DFT results

* monoclinic Cs3PdCl6 in P2_1/c, no. 14: r²SCAN+rVV10 average Bader charge of Cs 0.87 e, average Bader charge of Pd 0.98 e, average Bader charge of Cl -0.60 e
* orthorhombic Pd3Ag5 in Cmmm, no. 65: DFT (r2SCAN) interband imaginary permittivity ε″ at 3 eV 10, interband imaginary permittivity ε″ at 5 eV 4.1